r2SCAN gives YPt$_4$In in Cmc2$_1$, orthorhombic an E$_{form}$ of -0.83 eV atom⁻¹.